Computed values

Within DFT-r2SCAN, Hf₃Ta₂Si₃N(0001) [P6₃/mcm, no. 193] is found to have a work function of 3.68 eV.
Within DFT-r2SCAN, the (01-12) surface of Sc2HfN3 [P-3m1] is found to have a work function of 2.02 eV.
The (01-18) surface of Ti4Fe3Co [R-3m] was studied in DFT-r2SCAN, where its work function equals 4.54 eV.
Within r2SCAN+D4, the (0001) surface of La6C2As5H6 [R-3m] is found to have a work function of 2.24 eV.
The (111) surface of Nb6PdAu [Pm-3] was studied in DFT-r2SCAN, where its work function equals 3.87 eV.
Within DFT-r2SCAN, Ta₃Re₂C(100) [P4₁32, no. 213] is found to have a work function of 4.10 eV.
Within DFT-r2SCAN, MgRuAl₂(110) [Fm3̄m, no. 225] is found to have a work function of 3.88 eV.
Ca₂ScO₃(103) [Immm, no. 71] was studied in DFT-r2SCAN, where its work function equals 3.14 eV.
Sc₅Rh₂(310) [C2/c, no. 15] was studied in DFT-r2SCAN, where its work function equals 3.52 eV.
ScNb₄Ge₃(112) [I4/mcm, no. 140] was studied in DFT-r2SCAN, where its work function equals 3.56 eV.
CaPt₂Al₂(105) [I4/mmm, no. 139] was studied in DFT-r2SCAN, where its work function equals 3.63 eV.
Within DFT-r2SCAN, Zr₃Ni(001) [Cmcm, no. 63] (NM calculation) is found to have a work function of 3.78 eV.